Calculated properties

crystal; space group; system; functional; ionization potential [eV]
(112) Os3MnLa5O16 surface; P-1, triclinic; half a layer of O termination above O, from the bulk band edges; r2SCAN+U; 4.99